substrate-free Hf0.5Zr0.5O2 film 6 cation layers thick, cut parallel to the (100) plane of the antipolar Pbca crystal, bare slab biaxially strained by -1.5%, Hf and Zr on alternating cation planes, indices based on a 10.0 × 5.2 × 5.1 Å unit cell / HSE06 on r2SCAN+rVV10 geometries (remark: this method missed its lab check; the k-mesh can miss a band edge) / E_vac − E_VBM(bulk) on the side with the higher vacuum level 8.77 eV / E_vac − E_VBM(bulk) on the side with the lower vacuum level 8.45 eV
slab model of the tetragonal ZrO2 (110) surface (P42/nmc, free-standing, 6 cation layers), indexed with a = 3.6 Å, b = 3.6 Å, c = 5.2 Å, coverage of 2 H2O per 26 Å² on each surface / r2SCAN+rVV10 (remark: not checked against measurements; sensitive to the arrangement of H; the k-mesh can miss a band edge) / energy from the valence band maximum to the vacuum level (average of both surfaces) 5.97 eV / average electron affinity (EA) of the top and bottom surfaces 1.33 eV / theoretical energy band gap (counting any surface states) 4.65 eV
free-standing (110)-oriented film of polar orthorhombic HfO2 (Pmn21, 5 cation layers thick), hkl for a 3.4 × 5.1 × 3.8 Å cell, ε_biax = -1.5%, bare / r2SCAN+rVV10 (remark: the same calculation in HSE06 missed its lab check; the k-mesh can miss a band edge) / ionisation energy from the bulk band edge (mean of both faces) 7.32 eV
free-standing rutile (P42/mnm) SnO2(100) slab with 6 cation layers, pristine surface / one-shot HSE06 on r2SCAN+rVV10 orbitals and geometries (remark: this method missed its lab check; the k-mesh can miss a band edge) / ionisation energy from the bulk band edge (mean of both faces) 9.23 eV
unsupported orthorhombic TiO2(001) film (α-PbO2 type, Pbcn, 6 cation layers), hkl relative to a 4.5 Å × 5.5 Å × 4.9 Å cell, unpassivated / r2SCAN+rVV10 (remark: the same calculation in HSE06 missed its lab check; the k-mesh can miss a band edge) / ionisation energy from the bulk band edge (mean of both faces) 7.44 eV